First-principles data

Calculations on the point defect Bi_Ge (site 2 of 2) in Ge3SiO8 (C2) (16.7% Bi) with DFT (r2SCAN) yield a net magnetic moment of the simulation cell (spin only) of 1 Bohr magnetons and a maximum spin magnetic moment on a single atom of 0.271 Bohr magnetons.

Calculations on the point defect Sb_Te in a sheet of molybdenum ditelluride (7.14% Sb) with DFT (PBE) (remark: doubtful: the moment doesn't fit the electron count, so bands are partly filled on this k-mesh) yield a net magnetic moment of the simulation cell (spin only) of 0.551 Bohr magnetons and a maximum spin magnetic moment on a single atom of 0.058 Bohr magnetons.

With rVV10, we obtain for a neutral Mg vacancy in brucite H2MgO2 (P-3m1) (45-atom cell) a net magnetic moment of the simulation cell (spin only) of 2 Bohr magnetons and a maximum spin magnetic moment on a single atom of 0.081 Bohr magnetons.

With rSCAN, we obtain for the point defect V_Cd^× in beta-H2CdO2 (under -1.6% of biaxial strain in the (0001) plane (on the ordered crystal's own axes), 45-atom cell) a net magnetic moment of the simulation cell (spin only) of 2 Bohr magnetons and a maximum spin magnetic moment on a single atom of 0.174 Bohr magnetons.

With hybrid DFT (HSE06), we obtain for the point defect Mg_Ag in AgRb2Sb (Cmcm) (25% Mg) (remark: doubtful) a net magnetic moment of the simulation cell (spin only) of 0.000 Bohr magnetons and a maximum spin magnetic moment on a single atom of 0.000 Bohr magnetons.

Calculations on the point defect V_Si^× (site 3 of 5) in GeSi5N8 (Pm) (28-atom cell) with DFT (r2SCAN) (remark: doubtful) yield a net magnetic moment of the simulation cell (spin only) of 4 Bohr magnetons and a maximum spin magnetic moment on a single atom of 0.735 Bohr magnetons.

Calculations on the point defect N_O in anatase-type zirconia (1 in 20) with DFT (PBEsol) yield a net magnetic moment of the simulation cell (spin only) of 1 Bohr magnetons and a maximum spin magnetic moment on a single atom of 0.488 Bohr magnetons.

With DFT (r2SCAN), we obtain for the point defect N_O (site 3 of 3) in tantalum pentoxide (Cmmm) (under +0.8% of biaxial strain in the (001) plane, 20% N) a net magnetic moment of the simulation cell (spin only) of 1 Bohr magnetons and a maximum spin magnetic moment on a single atom of 0.569 Bohr magnetons.

With mBJ, we obtain for the point defect Ge_Al in NbAlMg2O6 (R3) (1 in 4) a net magnetic moment of the simulation cell (spin only) of 1 Bohr magnetons and a maximum spin magnetic moment on a single atom of 0.252 Bohr magnetons.

With DFT (PBEsol), we obtain for the point defect P_S (next to 3 Mg and 1 Zn) in ZnCdMg2S4 (Pm) (1 in 16) (remark: doubtful) a net magnetic moment of the simulation cell (spin only) of 1 Bohr magnetons.

With DFT (PBE), we obtain for the point defect I_S in a sheet of indium monosulfide (1 in 18) (remark: doubtful) a net magnetic moment of the simulation cell (spin only) of 0.500 Bohr magnetons and a maximum spin magnetic moment on a single atom of 0.056 Bohr magnetons.

With DFT (PBEsol), we obtain for the point defect Fe_Zn (site 3 of 3) in ZnMgO2 (P3m1) (1 in 9) (remark: doubtful: the moment doesn't fit the electron count, so bands are partly filled on this k-mesh) a net magnetic moment of the simulation cell (spin only) of 4.125 Bohr magnetons and a maximum spin magnetic moment on a single atom of 3.566 Bohr magnetons.

With DFT (PBEsol), we obtain for a neutral Mg vacancy (site 1 of 2) in Mg3ZnO4 (R-3m) (32-atom cell) a net magnetic moment of the simulation cell (spin only) of 2.001 Bohr magnetons and a maximum spin magnetic moment on a single atom of 0.239 Bohr magnetons.

Calculations on vanadium replacing Mo in potassium molybdate (Fd-3m) (25% V) with DFT (PBEsol) yield a net magnetic moment of the simulation cell (spin only) of 1 Bohr magnetons and a maximum spin magnetic moment on a single atom of 0.211 Bohr magnetons.

With DFT (PBEsol), we obtain for a neutral In vacancy in InGaAl2O6 (R3) (40-atom cell) a net magnetic moment of the simulation cell (spin only) of 2.999 Bohr magnetons and a maximum spin magnetic moment on a single atom of 0.397 Bohr magnetons.

Calculations on the point defect Sb_Se in Cd2SSe (R3m) (14.3% Sb) with DFT (PBE) (remark: doubtful: the moment doesn't fit the electron count, so bands are partly filled on this k-mesh) yield a net magnetic moment of the simulation cell (spin only) of 0.783 Bohr magnetons and a maximum spin magnetic moment on a single atom of 0.149 Bohr magnetons.

With DFT (PBEsol), we obtain for S substituting for Cl in RbVCl3 (P63/mmc) (16.7% S) a net magnetic moment of the simulation cell (spin only) of 4.995 Bohr magnetons and a maximum spin magnetic moment on a single atom of 2.123 Bohr magnetons.

With DFT (PBE), we obtain for the point defect V_Ga^× in AlGaO3 (R32) (40-atom cell) a net magnetic moment of the simulation cell (spin only) of 3 Bohr magnetons and a maximum spin magnetic moment on a single atom of 0.407 Bohr magnetons.

Calculations on the point defect V_Si^× in ZrGe3Si2N8 (R-3m) (28-atom cell) with DFT (r2SCAN) (remark: doubtful: the moment doesn't fit the electron count, so bands are partly filled on this k-mesh) yield a net magnetic moment of the simulation cell (spin only) of 3.288 Bohr magnetons and a maximum spin magnetic moment on a single atom of 0.626 Bohr magnetons.

With DFT (r2SCAN), we obtain for the point defect Mn_i^× in Mn5O8 (C2/m) (26-atom cell) a net magnetic moment of the simulation cell (spin only) of 5 Bohr magnetons and a maximum spin magnetic moment on a single atom of 3.756 Bohr magnetons.

Calculations on the point defect V_In^× (site 2 of 2) in Al2GaIn2P5 (Cm) (30-atom cell) with DFT (r2SCAN) yield a net magnetic moment of the simulation cell (spin only) of 0.987 Bohr magnetons and a maximum spin magnetic moment on a single atom of 0.138 Bohr magnetons.

With DFT (r2SCAN), we obtain for the point defect Nb_W in a sheet of tungsten diselenide (14.3% Nb) (remark: doubtful: the moment doesn't fit the electron count, so bands are partly filled on this k-mesh) a net magnetic moment of the simulation cell (spin only) of 0.556 Bohr magnetons and a maximum spin magnetic moment on a single atom of 0.109 Bohr magnetons.

Calculations on the point defect Br_S (next to 3 Ti) in SnTiS4 (P-3m1) (under -1.2% of biaxial strain in the (0001) plane, 1 in 16) with DFT-LDA (remark: doubtful) yield a net magnetic moment of the simulation cell (spin only) of 0.000 Bohr magnetons and a maximum spin magnetic moment on a single atom of 0.000 Bohr magnetons.

Calculations on the point defect Ga_Zn^× in spinel zinc gallate (Fd-3m) (28-atom cell) with DFT-LDA (remark: doubtful) yield a net magnetic moment of the simulation cell (spin only) of 0.000 Bohr magnetons and a maximum spin magnetic moment on a single atom of 0.000 Bohr magnetons.

With DFT (PBE), we obtain for the point defect C_N (next to 3 Al and 1 In) in Al3InSc2N6 (P31m) (1 in 18) a net magnetic moment of the simulation cell (spin only) of 1 Bohr magnetons and a maximum spin magnetic moment on a single atom of 0.526 Bohr magnetons.

With DFT (r2SCAN), we obtain for Si substituting for B (site 1 of 4) in AlBN2 (P3m1) (25% Si) a net magnetic moment of the simulation cell (spin only) of 1 Bohr magnetons and a maximum spin magnetic moment on a single atom of 0.135 Bohr magnetons.

Calculations on Ge substituting for Bi in Li6SbBi (R-3m) (under -0.5% of biaxial strain in the (0001) plane ({111} on the underlying cubic axes), 1 in 4) with DFT (PBEsol) (remark: doubtful) yield a net magnetic moment of the simulation cell (spin only) of 0.492 Bohr magnetons and a maximum spin magnetic moment on a single atom of 0.035 Bohr magnetons.

With vdW-DF, we obtain for the point defect V_Si^× (site 1 of 5) in SnSi5C6 (P3m1) (36-atom cell) (remark: doubtful: the moment doesn't fit the electron count, so bands are partly filled on this k-mesh) a net magnetic moment of the simulation cell (spin only) of 1.502 Bohr magnetons and a maximum spin magnetic moment on a single atom of 0.473 Bohr magnetons.

Calculations on the point defect Co_Li (site 1 of 3) in Li4H3O3Br (P21/m) (12.5% Co) with PBEsol+U yield a net magnetic moment of the simulation cell (spin only) of 2 Bohr magnetons and a maximum spin magnetic moment on a single atom of 1.867 Bohr magnetons.

Calculations on S substituting for I in a sheet of LuTlPI (25% S) with hybrid DFT (HSE06) (remark: doubtful) yield a net magnetic moment of the simulation cell (spin only) of 0.002 Bohr magnetons and a maximum spin magnetic moment on a single atom of 0.000 Bohr magnetons.

With rSCAN, we obtain for the point defect Bi_Sn (site 1 of 2) in Sn3HfO8 (Cmmm) (1 in 6) (remark: doubtful) a net magnetic moment of the simulation cell (spin only) of 0.439 Bohr magnetons and a maximum spin magnetic moment on a single atom of 0.075 Bohr magnetons.

With RPBE, we obtain for the point defect V_As^× (next to 4 Ga) in AlGa3As4 (Pmm2) (32-atom cell) (remark: doubtful) a net magnetic moment of the simulation cell (spin only) of 0.284 Bohr magnetons and a maximum spin magnetic moment on a single atom of 0.021 Bohr magnetons.